DFT results

- Ni5Pt4Fe2Mn (space group P4mm), +3% [001] uniaxial strain: PBEsol a-axis length 3.719 Å, lattice constant c 10.92 Å, crystal density 13.64 g/cc, avg. NN distance rNN 2.555 Å, d_min(Pt–first shell) 2.630 Å, largest Pt–ligand distance in the first coordination shell 2.685 Å
- Li2SrTa2S7 (space group I4/mmm), at 4 GPa: PBE a-axis length 4.846 Å, lattice constant c 19.51 Å, crystal density 4.985 g/cc, avg. NN distance rNN 2.462 Å, d_min(Sr–first shell) 3.292 Å, largest Sr–ligand distance in the first coordination shell 3.427 Å